{"compound": "orthorhombic TaNbW", "space_group": "No. 42", "system": "Y at infinite dilution", "method": "GGA-PBEsol", "heat of solution of Y [eV]": 2.04, "heat of solution of Y at saturation [eV]": 2.04, "change of volume by one atom of Y [Å³]": 8.7}